Calculated properties

r2SCAN run on Sc2S3 (#12), -0.75% uniaxial deformation along [010] finished: strain energy per atom = 0.453 meV/atom, uniaxial tensile stress (negative in compression) = -0.913 GPa
r2SCAN+D4 run on ordered Mg0.4Zn0.6Te (#119), uniaxially strained by +1.5% along [110], zero transverse strain finished: strain energy per atom = 1.281 meV/atom, uniaxial tensile stress (negative in compression) = 0.899 GPa
r2SCAN+D3(BJ) run on ZrSnPtS6 (P3m1), +2.25% shear strain between [11-20] and [1-100] finished: strain energy per atom = 2.056 meV/atom, tangential stress = 1.370 GPa
PBEsol run on Ta2O5 (#59), ε_biax = -3% in the (001) plane finished: strain energy per atom = 37.24 meV/atom, mean in-plane normal stress in the tension-positive convention = -13.97 GPa
SevenNet-l3i5 (machine-learned potential) run on rutile GeO2, +1.6% uniaxial deformation along [001] finished: strain energy per atom = 2.799 meV/atom, uniaxial tensile stress (negative in compression) = 5.704 GPa
PBEsol run on arsenopyrite-type IrN2, ε_biax = -2.4% in the (010) plane finished: strain energy per atom = 32.88 meV/atom, mean in-plane normal stress in the tension-positive convention = -25.54 GPa
MACE-MPA-0 (machine-learned potential) run on In5GaP4Sb2 (#21), -0.5% uniaxial deformation along [010] finished: strain energy per atom = 0.091 meV/atom, uniaxial tensile stress (negative in compression) = -0.199 GPa
PET-OMat-S (machine-learned potential) run on Ba2SrPbSe4 (P2/m), +2.25% biaxial strain in the (001) plane, other dimensions held finished: strain energy per atom = 8.964 meV/atom, mean in-plane normal stress in the tension-positive convention = 1.802 GPa
PBEsol run on GaSiO3 (#162), +2.25% shear, axes [0001] and [11-20] finished: strain energy per atom = 0.743 meV/atom, tangential stress = 0.925 GPa
r2SCAN run on zinc-blende ZnSe (F-43m), -1.5% uniaxial strain along [001] finished: strain energy per atom = 0.804 meV/atom, uniaxial tensile stress (negative in compression) = -0.740 GPa
Tersoff (force field) run on ordered Ge0.125Si0.875 (#115), biaxially strained by +4.5% in the (001) plane, cell otherwise fixed finished: strain energy per atom = 49.84 meV/atom, mean in-plane normal stress in the tension-positive convention = 7.946 GPa
PET-OMAD-S (machine-learned potential) run on Y2S2Se (#71), +2.25% shear, axes [010] and [100] finished: strain energy per atom = 1.061 meV/atom, tangential stress = 0.565 GPa
r2SCAN run on CdInAsS (#160), +1.5% uniaxial deformation along [0001] finished: strain energy per atom = 1.485 meV/atom, uniaxial tensile stress (negative in compression) = 1.262 GPa
LDA run on alpha-PtO2 (#186), ε_biax = +1% in the (0001) plane finished: strain energy per atom = 3.241 meV/atom, mean in-plane normal stress in the tension-positive convention = 4.645 GPa
PET-MAD-S 1.6 (machine-learned potential) run on ordered Mg0.8Zn0.2S0.4Se0.6 (#44), ε_biax = -1.5% in the (001) plane finished: strain energy per atom = 1.898 meV/atom, mean in-plane normal stress in the tension-positive convention = -0.863 GPa
PBEsol run on LiScAlBiO6 (R3), +3% uniaxial strain along [1-100] finished: strain energy per atom = 5.222 meV/atom, uniaxial tensile stress (negative in compression) = 5.000 GPa